Simulation summary

Bi2Fr9Sb (Immm, orthorhombic) / HSE / energy of mixing from Fr3Bi and Fr3Sb in the Fm-3m structure: 0.212 meV/atom
ReO3-type TiF3 / r²SCAN / density of states within about 0.4 eV of the Fermi level: 0.550 states/eV per atom / spin polarisation near the Fermi level: 99.90 % / largest spin moment on one atom: 0.794 μB
Pd3Pt4Sb (I4/mmm, tetragonal), (100) surface, thickness t = 4.0 Å / r²SCAN / density of states within about 0.2 eV of the Fermi level: 1.158 states/eV per atom
CrNaCs2F6 (Fm-3m, cubic), (110) surface, thickness t = 12.2 Å / GGA-PBEsol / surface energy: 0.38 J/m2
Ta3O7F (Cmmm), (010) surface, 5.3 Å film / HSE / computed band gap: 3.94 eV
PbGe2Br6 (R-3m, rhombohedral), neutral missing Ge atom, simulation box of 36 atoms / r2SCAN+rVV10 / largest spin moment on one atom: 0.174 μB
AgAsS (Pnma), neutral S vacancy, 48-atom cell / r²SCAN / mean outward shift of the defect site's first shell of neighbours: -0.670 Å / largest shift of a host atom: 1.092 Å
CrP (I4_1md, tetragonal), (100) surface, thickness t = 10.5 Å / DFT-LDA / net moment: 0.35 μB/atom
HgMnRb2Cl6 (Fm-3m, cubic), (100) surface, thickness t = 14.4 Å / r²SCAN (remark: not the ground state) / mean distance to the nearest neighbour: 2.659 Å / distance between the film's outermost nuclei: 14.13 Å / shortest distance between two atoms: 2.308 Å
Ta3Cr (P4/mmm) / r²SCAN / elastic constant C33: 263.0 GPa / elastic constant C44: 22.54 GPa / Poisson's ratio (Hill average): 0.428 / longitudinal speed of sound in a polycrystal: 4.095 km/s / transverse speed of sound in a polycrystal: 1.456 km/s / elastic Debye temperature: 193.8 K
Al5NAs4 (Cm, monoclinic), (010) surface, thickness t = 7.7 Å / HSE / ionization energy: 5.80 eV
Ta3GeSi5 (C2), (001) surface, 6.6 Å film / r²SCAN / density of states within about 0.2 eV of the Fermi level: 0.628 states/eV per atom
NiPtWMn (Pmmm, orthorhombic) / GGA-PBEsol / lattice constant a: 3.551 Å / lattice constant b: 3.709 Å / lattice constant c: 3.914 Å / density: 15.87 g/cm³ / mean distance to the nearest neighbour: 2.567 Å / mean distance from W to its 12 nearest neighbours: 2.635 Å
NaLi2CrO4 (I-42m), Ca substituting for Na, 1 in 4 / GGA-PBEsol / substitution energy: -2.16 eV
GaInAsSb (P4mm, tetragonal), (110) surface, thickness t = 10.8 Å / MACE-MPA-0 (machine-learned potential) / surface energy: 0.14 J/m2
La4SrBa2O9 (R3, rhombohedral) / GGA-PBEsol / energy of formation: -3.15 eV/atom
Sn5Cu4Au2Pd (P3m1, trigonal), Cu-site Li (site 1 of 4), sublattice concentration 1/12 / r²SCAN / density of states within about 0.4 eV of the Fermi level: 0.383 states/eV per atom
β′-Cu4Ti, Ti-site Mg, sublattice concentration 1/6 / HSE / substitution energy: -0.34 eV
Ba5Ge2Bi (I4/mcm, tetragonal) / GGA-PBEsol / density of states within about 0.4 eV of the Fermi level: 0.562 states/eV per atom
ScYAs (P4/nmm, tetragonal) / DFT-LDA / density of states within about 0.2 eV of the Fermi level: 0.809 states/eV per atom
Ag2SiTe3 (Cmc2_1, orthorhombic), (010) surface, thickness t = 3.8 Å / HSE12s / computed band gap: 2.04 eV
Ga8PAs7 (Cm, monoclinic), Ga-site Si (site 2 of 8), sublattice concentration 1/16 / HSE (remark: doubtful) / substitution energy: 1.82 eV
Mo2Ti (P-3m1, trigonal), (10-10) surface, thickness t = 7.6 Å / DFT-LDA / density of states within about 0.2 eV of the Fermi level: 0.936 states/eV per atom
ZrTa2Al4 (I4/mmm), (101) surface, 12.6 Å film / GGA-PBEsol / work function: 4.57 eV